We ran GGA-PBE on half-Heusler BiMgLi and found that its formation energy per atom is -0.3 eV atom⁻¹. When PbBa8Ge3 in Pm is calculated with r²SCAN+rVV10, the mass density is 5.33 g/cc, the energy above the convex hull of competing phases is 6 meV atom⁻¹ and the E_coh per atom is 3.43 eV atom⁻¹. We ran PBE+U on Fe2Tl3Cl9 in P-3m1 and found that its formation energy per atom is -1.1 eV atom⁻¹. When C3H7O3Br in P1 (spin polarization neglected) is calculated with r²SCAN+D4, the computed direct gap E_g^dir is 3.58 eV. We ran r²SCAN on PdFe3Sm4O12 in P-1 and found that its formation energy per atom is -2.6 eV atom⁻¹. We ran r²SCAN+rVV10 on CrFeCs2F8 in P-62m and found that its mass density is 4.32 g/cc, its energy above the convex hull of competing phases is 6 meV atom⁻¹ and its E_coh per atom is 4.47 eV atom⁻¹. When ZnAg2F4 in I4/mmm is calculated with HSE06, the computed energy band gap is 3.0 eV. We ran r²SCAN on NaCl in R3m and found that its formation energy per atom is -2.0 eV atom⁻¹. When NaCl (phase not stated) is measured, the formation enthalpy is -2.131 eV/atom (standard enthalpy). We ran r²SCAN on Zn5Au3Ir in I4mm and found that its shear modulus μ is 33 GPa and its tensile modulus is 93 GPa. When Cr3AlN4 in I4/mmm is calculated with r²SCAN, the formation energy per atom is -1.0 eV atom⁻¹. When Tl2GeTe3 in Pnma is calculated with HSE06, the computed energy band gap is 0.7 eV. We ran GGA-PBEsol on Pr2Fe3Co6Si9 in I4/mmm (remark: 4f moments left out) and found that its relative increase in magnetic moments upon 1% volume expansion is 2.29 %. We ran r²SCAN on Ru2Mn in Pnma and found that its largest site-resolved magnetic moment is 3.31 μ_B, its μ_0M is 0.00 T, its absolute value of the spin polarization at E_F is 0.0 % and its energy by which FM order is favored over the best competing order is -143 meV per magnetic atom. We ran r²SCAN on FeTa2Si2 in Immm and found that its mass density is 11.19 g/cc, its energy above the convex hull of competing phases is 14 meV atom⁻¹, its E_coh per atom is 6.52 eV atom⁻¹ and its N(E_F) is 0.46 per eV per atom. We ran PBEsol+U+V (U and V by linear response) on BaFeS2O8 in P-1 and found that its PBEsol+U+V band gap is 5.68 eV. We ran r²SCAN on Be2BiF7 in C2/m and found that its net magnetization is 0.0 Bohr magnetons per atom. When Re2Eu in Fd-3m is calculated with r²SCAN, the B_0 is 185 GPa. We ran r²SCAN+rVV10 on barium dihydride in P4/nmm and found that its mass density is 4.19 g/cc, its energy above the convex hull of competing phases is 24 meV atom⁻¹ and its E_coh per atom is 2.94 eV atom⁻¹. Experiment gives BaH2 (orthorhombic, Pnma) a density of 4.16 g/cm³ (298 K). We ran HSE06 on Ti2ZrS6 in P-31m and found that its computed direct gap E_g^dir is 1.55 eV. When Fe2CaS4 in P4/nbm is calculated with r²SCAN, the largest site-resolved magnetic moment is 3.35 μ_B and the μ_0M is 0.00 T. When lithium calcium aluminium fluoride in R3 is calculated with HSE06, the computed direct gap E_g^dir is 9.80 eV, the mass density is 2.80 g/cc and the energy above the convex hull of competing phases is 35 meV atom⁻¹. Experiment gives LiCaAlF6 (Li2ZrF6 type, P-31c) a band gap of 12.65 eV. Experiment gives LiCaAlF6 (colquiriite, P-31c) a density of 2.95 g/cm³ (calculated from X-ray cell). When CoMnGe in P4/nmm is calculated with GGA-PBE, the cell volume per atom is 14 Å³ per atom. When InGaSe3 in R3m is calculated with r²SCAN+rVV10, the first-step mass loss due to Se release is 18.7 %. When MnBO3 in C2/c is calculated with r²SCAN+U, the computed direct gap E_g^dir is 0.62 eV.